First-principles data

Calculations on an O atom (neighbours In at 2.12 Å (which has 5 O), In at 2.18 Å (6 O), In at 2.22 Å (5 O), In at 2.23 Å (6 O); 2.38 Å from the defect) at an O vacancy (charge +2; the missing O was bonded to 3 In and 1 Zn; nearest metals Zn at 1.9 Å, In at 2.1 Å, In at 2.4 Å, In at 2.9 Å and In at 3.3 Å) in amorphous In-Zn-O with In:Zn = 2:1 with r2SCAN (remark: such values missed their lab check; a learned potential made the glass; includes a lasting rearrangement of the glass) yield a ¹⁷O C_Q of -1.72 MHz and a ηQ of 0.62. Calculations on the gas-phase dissociative electron attachment e⁻ + C6H5I → Ph + I⁻ (parent molecule: iodobenzene) with ωB97M-V//ωB97X-D3(BJ) (remark: not checked against measurements) yield a thermochemical reaction threshold ΔE(0 K) of -0.10 eV. Calculations on an iridium film strained to the in-plane lattice constant of bare TiN(100) with r2SCAN+rVV10 (remark: this method missed its lab check on wetting) yield a formation energy per atom of monolayer 1 relative to the unstrained bulk metal (negative = wetting) of 1.64 eV, a differential formation energy per atom of monolayer 2 (reference: unstrained bulk metal) of 0.52 eV, a differential formation energy per atom of monolayer 3 (reference: unstrained bulk metal) of 0.27 eV, a γ(1 ML/substrate) − γ(bare substrate), with μ_metal = E_bulk of 2.95 J/m² and an Eb(1 ML) = (E_slab + N E_atom − EML/slab)/N of 5.93 eV. Calculations on an O atom (bonded to 2 In and 1 Ga; 2.74 Å from the defect) at an O vacancy (charge +2; the missing O was bonded to 1 In, 1 Ga and 1 Zn; nearest metals In at 2.1 Å, Ga at 2.3 Å, Zn at 2.4 Å, In at 3.0 Å and In at 3.4 Å) in amorphous InGaZnO4 with r2SCAN (remark: not checked against measurements; a learned potential made the glass; without the cell's charged background, about 0.2 eV higher per unit of positive charge; with the core hole its sign may differ) yield an O 1s XPS binding energy shift (initial-state approximation) referenced to the mean of all O sites in the defect-free film of 0.42 eV and an initial-state ΔBE(O 1s) vs. the same atom without the defect of 0.55 eV. With rev-vdW-DF2, we obtain for an ordered monolayer of the alkyne C12H5F17 (Ge-H* + R-C≡CH → Ge-CH=CHR*, R = 1H,1H,2H,2H-perfluorodecyl) on (100)-oriented germanium (2x1 reconstruction, each dimer atom passivated by one hydrogen atom) (3.13 molecules per square nanometre, with 2 in the computational cell) (remark: this kind of calculation missed its lab check; such changes were mostly too negative) a coating-induced work function change Δφ from the vacuum level shift under flat-band conditions of 0.85 eV. Calculations on a substitutional O impurity at the N site (O_{N}) in beta-trisilicon tetranitride (N 2c site on the threefold axis, +1 charge state, free-carrier scattering neglected, defect concentration 1 × 10²⁰ cm⁻³, directionally averaged) with HSE06 (partly with r2SCAN force constants) + T-matrix and Boltzmann transport (remark: the same calculation in r2SCAN missed its lab check on dopants that give free carriers; the defect's scattering is probably a little low; this method makes the pure crystal's conductivity far too high; a defect's relative effect may be much too large) yield a lattice thermal conductivity reduction at 300 K of 8.8 %. With LC-ωPBE-D3(BJ)/SMD//B3LYP-D4, we obtain for aqueous Zr-O scission with HF as the etching species (Zr(OH)3-OZr(OH)3 cluster for ZrO2) (3 additional explicit waters, etchant concentration 1 mol L⁻¹, via initial coordination of the entering ligand to the metal, not the lowest route located) (remark: this method missed its lab check; the metal has fewer neighbors than in many solids, so may react far more easily than its film; the metal may hold too few waters; ωB97M-V's barriers on metals are below measured ones; forms with a further bridge, which can be much lower, were left out) a ΔG‡ at 25 °C (maximum rise in G from the reactants or any prior minimum) of 54.1 kJ mol⁻¹. Calculations on bulk GaAs (F-43m) in which Be substitutes for 6.25% of the Ga (N_Be = 1.4×10²¹ cm⁻³) (periodic dopants in charge state q = 0, undoped lattice parameters from r2SCAN, w/o SOC) with TASK on r2SCAN geometries (remark: not checked against measurements) yield a depth of the Fermi level below the VBM of 0.353 eV and a height of the conduction-band minimum (CBM) above the Fermi energy of 1.969 eV. With HSE06-D3(BJ), we obtain for the band of the N-H stretch of weakly hydrogen-bonded NH bonded to three Al (one mode per cell) at the reacting site after the step N-H* + HfCl4 → N-HfCl3* + HCl on (10-10) surface of AlN with one NH2 group bonded to each outermost aluminum and one hydrogen atom to each outermost nitrogen (computational cell 0.9 nm² in area) (remark: the product may have lower forms) an average length of the stretching bonds of 1.024 Å. With r2SCAN+rVV10//rev-vdW-DF2, we obtain for the reaction IrO(EtCp)* → Ir(EtCp)* + O* on Ir(211) (remark: the same calculation in rev-vdW-DF2 missed its lab check) a forward activation barrier from the adsorbed reactant of 0.39 eV. Calculations on Ta(CH3O)2* dissociation to Ta(CH3O)* + CH3O* on TaSi2(10-12)-Si with rev-vdW-DF2 yield a r(Ta···O) of the scissile bond in the transition structure of 2.93 Å, an imaginary frequency of the transition state (magnitude, rigid slab) of 20 1/cm, a Bader charge on the adsorbate in the transition state (net) of 0.00 e and a zero-point energy correction to the forward activation energy of -0.01 eV. With DD-RSH-CAM, we obtain for a substitutional Ge impurity at the Cd site (Ge_{Cd}) in cubic cadmium monosulfide [F-43m, cubic] (remark: a further charge may be stable) a highest stable charge q of 2 e and a lowest stable net charge of 0.00 e.